First-principles data

- W3Nb3C5 (space group Cm, no. 8): PW91 N(E) within ~0.4 eV of EF 0.420 states/eV per atom
- MoReO6 (space group Cmmm, no. 65), +0.75% biaxial strain parallel to (100): r²SCAN (remark: doubtful) N(E) within ~0.4 eV of EF 0.217 states/eV per atom
- NbMo2TiS8 (space group P3m1, no. 156): DFT-LDA N(E) within ~0.4 eV of EF 0.306 states/eV per atom
- Zr2TiTaSi8 (space group P2), +3.38% shear strain between [100] and [010]: GGA-PBEsol N(E) within ~0.4 eV of EF 0.262 states/eV per atom, strain energy per atom 4.831 meV per atom, τ 3.040 GPa
- Nb5TaN6 (space group P-62m, no. 189), +1.6% biaxial strain parallel to (0001), zero out-of-plane strain: revPBE N(E) within ~0.4 eV of EF 0.224 states/eV per atom, strain energy per atom 12.94 meV per atom, mean biaxial stress (tension positive) 11.38 GPa
- Ni5S8 (space group C2/m, no. 12), +1% biaxial strain parallel to (001): GGA-PBE N(E) within ~0.4 eV of EF 0.583 states/eV per atom, strain energy per atom 1.029 meV per atom, mean biaxial stress (tension positive) 1.189 GPa
- Y2C3 (space group I-43d), +1.5% biaxial strain in the (001) plane: LAK N(E) within ~0.4 eV of EF 0.317 states/eV per atom
- AlV4C3 MAX phase: GGA-PBE N(E) within ~0.4 eV of EF 0.420 states/eV per atom
- Ru11Mo (space group Pmm2), +1% uniaxial strain along [100]: GGA-PBE N(E) within ~0.4 eV of EF 0.868 states/eV per atom, strain energy per atom 1.801 meV per atom, uniaxial stress (tension positive) 4.362 GPa
- Pb3La5 (space group P63/mcm, no. 193): r²SCAN N(E) within ~0.4 eV of EF 0.880 states/eV per atom
- NbMoN2 (space group P-3m1), on the lattice of WMoN2: GGA-PBE N(E) within ~0.4 eV of EF 0.364 states/eV per atom
- MoW3S2Te6 (space group Pm, no. 6), uniaxially strained by -3.6% along [100], zero transverse strain: DFT-LDA N(E) within ~0.4 eV of EF 0.279 states/eV per atom